First-principles data

When marcasite-type ruthenium diantimonide (under biaxial strain of +1% in the (001) plane) is calculated with TPSS, the strain energy is 4.151 meV per atom and the average in-plane normal stress (+ tensile, − compressive) is 3.115 GPa.
When ZrW2MoN4 (P3m1) (+3% uniaxial strain along [11-20], other dimensions held) is calculated with DFT (r2SCAN) (remark: doubtful), the strain energy is 15.37 meV per atom.